Simulation summary

PET-OMat-S (machine-learned potential) predicts that monoclinic Co<sub>5</sub>NiB<sub>2</sub> [C2, #5] (remark: doubtful: the cell's symmetry or starting geometry may have kept it from a lower structure) has a formation enthalpy of -0.17 eV/atom.